{"formula": "SiGe5N8", "sg": "Pm", "case": "neutral N vacancy (site 7 of 8), 28-atom cell", "xc": "rSCAN", "remark": "doubtful: the moment doesn't fit the electron count, so bands are partly filled on this k-mesh", "net spin magnetic moment per cell [μ_B]": 0.501, "max. atomic spin moment ms [μ_B]": 0.074}
{"formula": "Al4 As1 N3", "sg": "P-43m, no. 215", "case": "Si_N defect, 1 in every 12 substituted", "xc": "DFT-PBE", "remark": "doubtful", "net spin magnetic moment per cell [μ_B]": 0.259, "max. atomic spin moment ms [μ_B]": 0.017}
{"formula": "As3 Ga2 In3 Sb2", "sg": "Cm, no. 8", "case": "In_Sb^0 defect (next to 4 In), 30-atom supercell", "xc": "PBEsol+D3", "remark": "doubtful", "net spin magnetic moment per cell [μ_B]": 0.435, "max. atomic spin moment ms [μ_B]": 0.034}
{"formula": "HfZr3O8", "sg": "Amm2", "case": "neutral Zr vacancy (site 1 of 2), 24-atom cell", "xc": "DFT-PBEsol", "remark": "doubtful", "net spin magnetic moment per cell [μ_B]": 0.064, "max. atomic spin moment ms [μ_B]": 0.046}